DFT results

| compound | space group | case | method | remark | density of states within about 0.4 eV of the Fermi energy [states/eV per atom] |
|---|---|---|---|---|---|
| Mg6Pd2Zn | P-3m1 | magnesium-site tin (SnMg) (next to 3 Mg, 3 Pd and 1 Zn), 1/24 substitution | mBEEF | - | 0.294 |
| ordered ScSe0.8S0.2 | I4/m | - | DFT (PBEsol) | doubtful: the average over energy may be far from the value at the Fermi level itself, and can even change the other way | 0.507 |